Simulation summary

monoclinic Ca3P2O8 (C2/m) / DFT (r2SCAN) / static ε_r 25.9 [expt.: Ca3P2O8 (α, P21/c): static permittivity 9.4 (ceramic, microwave frequency, sintered 1500 C for 8 h)]